Calculated properties

r2SCAN run on La5Sn3C (11-22) surface [#193] finished: surface energy = 0.76 J/m²
r2SCAN+rVV10 run on AlTe (aluminium monotelluride) [#194], (0001) surface finished: surface energy = 0.12 J/m²
r2SCAN run on NiVTe2 [Pmna], (010) surface finished: surface energy = 0.05 J/m²
r2SCAN run on MoNiB2 [Pnma], (001) surface, no spin finished: surface energy = 2.53 J/m²
r2SCAN run on ScMgIn (20-21) surface [#189] finished: surface energy = 1.11 J/m²
r2SCAN run on Ag8Zn3Sc4ZrF28 [P1], (010) surface finished: surface energy = 0.41 J/m²
r2SCAN+rVV10 run on AuSn3Se2 (001) surface [#139] finished: surface energy = 0.38 J/m²
r2SCAN run on CaSm2FeS5 [I4/mcm], (111) surface finished: surface energy = 0.55 J/m²
r2SCAN run on Ca3Ga2O6 (102) surface [#139] finished: surface energy = 1.08 J/m²
r2SCAN run on RuBe2Zn (001) surface [#123] finished: surface energy = 2.20 J/m²
r2SCAN run on ordered Mg0.25Cd0.75Te (210) surface [#215] finished: surface energy = 0.36 J/m²
r2SCAN+rVV10 run on TiSi2O6 (111) surface [#15] finished: surface energy = 1.42 J/m²
r2SCAN run on La2Pd3Cd [Pmc21], (010) surface finished: surface energy = 1.00 J/m²
r2SCAN run on Pr2Sn3Bi (010) surface [#65] finished: surface energy = 0.61 J/m²
r2SCAN run on Zn8Ge4Si4SbP15 [P1], (-121) surface finished: surface energy = 0.92 J/m²
r2SCAN run on Ag16Al15BTe8Se24 (112) surface [#1] finished: surface energy = 0.36 J/m²
r2SCAN run on Ti3Be2 (101) surface [#127] finished: surface energy = 2.27 J/m²
r2SCAN run on BaNi2P2 (105) surface [#139], spin polarization neglected finished: surface energy = 0.78 J/m²
r2SCAN+rVV10 run on pyrite-type zinc diselenide (100) surface finished: surface energy = 0.42 J/m²
r2SCAN run on BaSr7Ti8O24 (310) surface [#221] (remark: may be polar) finished: surface energy = 1.43 J/m²
r2SCAN run on Y5Ir3 (111) surface [#130] finished: surface energy = 1.25 J/m²
r2SCAN+rVV10 run on Sn2(BF4)F3 (101) surface [#62] finished: surface energy = 0.17 J/m²
r2SCAN run on Gd2S3-type yttrium(III) oxide (100) surface finished: surface energy = 0.90 J/m²; vs measured: Y2O3 (cubic, Ia-3): mean surface energy = 1.66 J/m² (surface enthalpy)
r2SCAN run on Pt2Bi5 (111) surface [#15] finished: surface energy = 0.56 J/m²
r2SCAN run on ZnGa5O8 [F-43m], (100) surface (remark: perhaps lowered by a distortion) finished: surface energy = 0.45 J/m²
r2SCAN run on YScMn3FeGe4 (013) surface [#25] finished: surface energy = 1.04 J/m²
r2SCAN run on Ba17Cr12RhS36 (011) surface [#1] (remark: may be polar) finished: surface energy = 0.64 J/m²
r2SCAN run on Fe4CoIn2 (01-15) surface [#166] finished: surface energy = 1.45 J/m²
r2SCAN run on TaNi2Al5 (116) surface [#139], spin polarization neglected finished: surface energy = 1.76 J/m²
r2SCAN+rVV10 run on C4P2F12 (011) surface [#2] finished: surface energy = 0.10 J/m²
r2SCAN run on Nb3Si (210) surface [#82] (remark: perhaps lowered by a distortion) finished: surface energy = 2.32 J/m²
r2SCAN run on VFe4 (101) surface [#69] finished: surface energy = 2.55 J/m²